Computed values

Calculations on orthorhombic NiPtFe$_2$ in No. 25 (ε$_{biax}$ = -0.5% in the (010) plane) with DFT-PBEsol yield an a-axis lattice constant of 2.592 Å, a lattice parameter b of 4.190 Å, a unit-cell edge length c of 4.456 Å, a mass density of 12.54 g cm⁻³, a nearest-neighbor distance averaged over all atoms of 2.525 Å and a shortest Fe–neighbor distance in the first coordination shell of 2.496 Å.
Calculations on monoclinic Al$_2$GeSiO$_7$ in No. 8 with DFT-PBEsol yield an a-axis lattice constant of 6.352 Å, a lattice parameter b of 7.838 Å, a unit-cell edge length c of 4.925 Å, a mass density of 3.833 g cm⁻³, a nearest-neighbor distance averaged over all atoms of 1.705 Å and a lattice angle β of the conventional cell of 109.6 deg.